DFT results

1. pristine RuO2(110), full inhibitor layer of aniline (bound by aniline → C6H6N* + H*), supercell area 1.18 nm², surface density 1.7 molecules per nm²: optB88-vdW//r2SCAN+rVV10 (remark: r2SCAN+rVV10 missed its lab check on layers' densities and losses; another form of the layer is likelier; its electronic state is in doubt) mean reaction energy per molecule -2.44 eV, reaction energy of putting back the most weakly held molecule -2.48 eV
2. free-standing (001)-oriented anatase TiO2 film (I41/amd, 2 cation layers thick), before adsorption: HSE06 on r2SCAN+rVV10 geometries (remark: this method missed its lab check; the k-mesh can miss a band edge) ionisation energy (from the bulk band edge, mean of both faces) 7.27 eV
3. interstitial H near the interface of nitrided SiO2 on the polar faces of 4H-SiC, 1.2 Å into the amorphous SiO2 from interface 2, the C face, (000-1), of 4H-SiC against nitrided SiO2, bonded to 1 N at charge +1, bonded to 1 O at charge -1, Fermi level at the VBM of 4H-SiC, against H2 molecules: r2SCAN (remark: one site in one model; the H stays a proton, with its electrons on the stack's own atoms; not checked against measurements) formation energy (charge 0) 0.60 eV, formation energy (charge -1) 2.10 eV
4. the aqueous reaction CH3C(O)OOH + Ge(OH)(GeH3)2(SiH3) → CH3COOH + Ge(OH)(GeH3)2(OSiH3), undissociated molecules at 1 mol/L in pure water, no explicit solvent: ωB97M-V/C-PCM//B3LYP-D4 (remark: checked against only a few measurements) Gibbs energy of reaction at 25 °C -443.4 kJ/mol
5. surface decomposition of CCN* to C2* + N* on the Si termination of TaSi2(10-12): harmonic transition-state theory on r2SCAN+rVV10//rev-vdW-DF2 (remark: the same calculation in rev-vdW-DF2 missed its lab check on barriers; the surface itself rearranges) log10 of the forward rate constant in s⁻¹ (200 °C) -0.7, log10 of the forward rate constant in s⁻¹ (300 °C) 1.6, log10 of the forward rate constant in s⁻¹ (400 °C) 3.3, log10 of the backward rate constant in s⁻¹ (300 °C, per site at unit coverages) 0.0
6. W2C (space group P-31m), H trapped at a vacancy of W, H next to 3 W and 1 C, including the vacancy's formation, H taken from H2 gas, removed W referred to the pure element: PBEsol on rescaled r2SCAN geometries (remark: not checked against measurements) solution energy (without zero-point energy) 1.63 eV, solution energy (with zero-point energy from r2SCAN) 1.69 eV
7. bond scission of adsorbed CH2C(O)CHO that gives CH2C(O)CO* and H* on copper (111): optB88-vdW//rev-vdW-DF2 (remark: the same calculation in rev-vdW-DF2 missed its lab check) activation barrier from the adsorbed reactant 1.04 eV
8. gaseous SiCl(OH), name: chloro(hydroxo)silicon: ωB97X-D3(BJ) harmonic wavenumber (mode 1 of 6 in ascending order) 271 cm-1, harmonic wavenumber (mode 2 of 6 in ascending order) 490 cm-1, harmonic wavenumber (mode 3 of 6 in ascending order) 520 cm-1, harmonic wavenumber (mode 4 of 6 in ascending order) 798 cm-1, harmonic wavenumber (mode 5 of 6 in ascending order) 912 cm-1, harmonic wavenumber (mode 6 of 6 in ascending order) 3864 cm-1
9. one H trapped in an O vacancy in amorphous InGaZnO4, charge state 0, H bonded to two In atoms (1.81 and 1.98 Å), closest O 2.94 Å away from H: r2SCAN (remark: a learned potential made the glass) Bader charge of H -0.38 e
10. gas-phase reaction CH3CH(CH3)NC(CH3)NC(CH3)CH3 → CH3C(CH3)NC(CH3)N + CH3CHCH3: optB88-vdW//PBE0-D3(BJ) (remark: not checked against measurements) reaction enthalpy at 298 K 304.9 kJ/mol
11. InP (space group F-43m) doped with 7.3×10²⁰ cm⁻³ Be occupying 3.7% of the In sublattice, ordered doping with neutral centers, lattice parameters constrained to undoped r2SCAN+rVV10 values, excluding spin-orbit coupling: TASK on r2SCAN geometries (remark: not checked against measurements) Fermi level below the valence band edge 0.195 eV, Fermi level below the conduction band edge 2.017 eV
12. adsorbed C2H4 on the Al-terminated γ-TiAl(110) surface: RPBE//rev-vdW-DF2 (remark: the same calculation in rev-vdW-DF2 missed its lab check) adsorption energy (negative if bound) 0.53 eV, formation energy (against CH4(g) and H2(g)) 2.95 eV